[vdW-DF2] TiAlGa2O6 [R3] (remark: doubtful: it includes the strain energy of another functional's geometry): enthalpy of mixing ΔH_mix from the R3 end members AlGa3O6 and Ti3AlO6 = 38.07 meV atom⁻¹